Calculated properties

compound, symmetry, case, theory, remark, vacuum work function [eV]
CrCoB, Fmmm, "(110) surface, 3.5 Å film", DFT-r2SCAN, doubtful, 4.08
PtPd2Al(101) surface, "I4/mcm, No. 140", d_slab = 11.1 Å, mBEEF, -, 5.05
Fe5Al4Si(110) surface, "P4/mmm, No. 123", d_slab = 6.0 Å, DFT-PBEsol, -, 4.83
Mg2Sc6O(111) surface, "Fm-3m, No. 225", d_slab = 20.8 Å, MVS, -, 4.08